| formula | symmetry | system | functional | result |
|---|---|---|---|---|
| 1T''-NbTe$_2$ | - | - | DFT-PBEsol | density of states N(E) averaged over approximately E$_F$ ± 0.4 eV 0.413 states/eV per atom |
| Cu$_2$CrSe$_4$ | I$\bar{4}$2m | sheet, N = 2 layers | r²SCAN+rVV10 | energy of cleavage 0.39 J m⁻² |
| Br4Cl2IrK2 (0 0 1) surface | C2/m | t_film = 11.7 Å | TASK | total magnetic moment per atom 0.11 Bohr magnetons per atom |
| ordered Hf$_{1.5}$Zr$_{0.5}$Rh | P4/mmm | neutral Va$_{Rh}$ defect, 24-site supercell | vdW-DF3-opt1 | density of states N(E) averaged over approximately E$_F$ ± 0.4 eV 0.903 states/eV per atom |
| Ca4Pt2Pd | R-3m | - | SevenNet-0 (machine-learned potential) | Hill shear modulus 23.77 GPa; Hill-averaged Young's modulus 62.44 GPa; C$_{11}$ 85.96 GPa; C$_{12}$ 43.31 GPa; C$_{13}$ 39.16 GPa; C$_{33}$ 86.51 GPa |
| Ge2Bi2Te5 | R3m | Mg substituting for Bi (site 1 of 2), 12.5% Mg | OFR2 | calculated largest spacing between adjacent energy levels near the Fermi level 0.510 eV; calculated electronic gap between occupied and empty levels 0.000 eV |
| Ag$_5$Sn | R32 | - | hybrid DFT (HSE06) | density of states N(E) averaged over approximately E$_F$ ± 0.4 eV 0.243 states/eV per atom |
| CaPtGeSi$_2$ | I4mm | - | vdW-DF3-opt2 | density of states N(E) averaged over approximately E$_F$ ± 0.4 eV 0.287 states/eV per atom |
| Y$_4$Zn$_3$Sn(10$\bar{1}$0) | R$\bar{3}$m | film thickness 4.4 Å | hybrid DFT (HSE06) | density of states N(E) averaged over approximately E$_F$ ± 0.2 eV 0.668 states/eV per atom |
| CsTlTe | P3m1 | (11-20) surface, 7.5 Å film | HISS+SOC | calculated min. direct gap 1.616 eV |
| SrMg$_{11}$Ni | P$\bar{1}$ | neutral Ni$_{i}$ defect, relative to the pure elements, supercell of 26 atoms | DFT-PBEsol | energy of formation 0.10 eV |
| ordered Ba$_{0.5}$Sr$_{0.5}$CuSF | P4mm | neutral Va$_{S}$ defect (site 2 of 2), relative to the pure elements, supercell of 32 atoms | DFT (r2SCAN) | energy of formation 3.40 eV |
| ordered Ta$_{1.5}$Nb$_{0.5}$Mo(110) | P4/mmm | film thickness 4.5 Å | DFT-PBEsol | workfunction 4.57 eV |
| SnGe3S2Te2 | Pm | N substituting for S (5-fold site), 1 in 8 | DFT (r2SCAN) | ΔE$_{sub}$ 1.72 eV |
| CsPbAs(010) | R3m | film thickness 6.5 Å | r²SCAN+rVV10 | ionisation energy 3.19 eV |
| Sc$_6$CuTe$_2$ | P$\bar{6}$2m | I$_{Te}$ defect, site fraction 1/6 | DFT-PBEsol | ΔE$_{sub}$ 0.92 eV |